C₆O₃N₆ (space group #4), (010) face / r2SCAN+D4 / surface energy 0.14 J/m2
Ti₃RhC₂ (space group #194), (0001) face / LDA / surface energy 2.55 J/m2
BiSc₆Se₄ (space group #63), (130) face / r2SCAN / surface energy 0.59 J/m2
YSc(BO3)2 (space group R-3), (10-17) surface / r2SCAN (remark: perhaps lowered by a distortion) / surface energy 1.11 J/m2
Fe4Ti2O9 (space group Cc), (110) surface / r2SCAN / surface energy 1.16 J/m2
wurtzite GaP (space group P63mc), (21-30) surface / r2SCAN / surface energy 0.81 J/m2; vs experiment: GaP (zinc-blende, F-43m): surface energy 1.9 J/m² ((110) face)
Zr₂MnFe₃ (space group #166), (101̄7) face / r2SCAN / surface energy 2.39 J/m2
Hf2Co7 (space group Fmmm), (010) surface / r2SCAN / surface energy 2.44 J/m2
Cu₂InAlSe₃S (space group #1), (011̄) face / r2SCAN / surface energy 0.45 J/m2
V₅B₆ (space group #65), (101) face / r2SCAN / surface energy 3.36 J/m2
Rh (space group #225), (100) face / r2SCAN / surface energy 2.67 J/m2
PdAs₂ (space group #205), (201) face / r2SCAN+rVV10 / surface energy 1.35 J/m2
HgSO₄·H₂O (space group #33), (101) face / r2SCAN+rVV10 / surface energy 0.54 J/m2
TiVGeC (space group #186), (101̄0) face / r2SCAN / surface energy 1.76 J/m2
rock-salt NaH, (100) face / r2SCAN+rVV10 / surface energy 0.31 J/m2
CoNi (space group #166), (0001) face / r2SCAN / surface energy 2.21 J/m2